DFT-r2SCAN gives hexagonal KTiW3Si8N16 [No. 194] a magnetization M of 0.00 Bohr magnetons per atom. r2SCAN+rVV10 predicts that CuHgBe2GaTe5 [C2221] has a calculated bandgap energy of 0.93 eV. r2SCAN+U+rVV10 gives triclinic Na2Cu(SO4)2 [No. 2] an incompressibility of 32 GPa. DFT-r2SCAN predicts that Cu9O4 [R-3m] has an elastic shear modulus of 10 GPa and a modulus of elasticity of 29 GPa. DFT-r2SCAN predicts that monoclinic YGeNbO6 [No. 14] has a density of 5.58 g/cc, an E_compound − E_competing phases of 60 meV per atom and a cohesive energy of 6.35 eV/atom. DFT-r2SCAN gives monoclinic La2AlRuO6(010) [No. 14] a surface energy γ of 1.38 J/m^2. DFT-r2SCAN predicts that V14N15 [P-6m2] has an incompressibility of 349 GPa. r2SCAN+rVV10 gives cubic CdSc2Se4(311) [No. 227] a surface energy γ of 0.74 J/m^2. the study of a defect (r2SCAN+rVV10, against HSE06's band edges) gives C_{N} in orthorhombic Ga2AlN3 [No. 36] a defect formation energy at mid-gap under the most favorable growth conditions of 2.16 eV. r2SCAN+rVV10 gives orthorhombic CsCuAl2Te4 [No. 46] a density of 4.29 g/cc, an E_compound − E_competing phases of 48 meV per atom and a cohesive energy of 3.45 eV/atom. DFT-HSE06 predicts that tetragonal Rb6Al3H4F11 [No. 123] has a calculated direct band gap of 3.89 eV and a calculated band gap in the presence of spin-orbit coupling of 3.89 eV. DFT-HSE06 predicts that Ta12VO33 [C2] has a calculated bandgap energy of 0.00 eV.